First-principles data

Crystal & Space group & Functional & Volume [Å³/atom] \\
\hline
trigonal Mg$_{2}$ZnS$_{3}$ & P-3m1 & GGA-PBE & 17 \\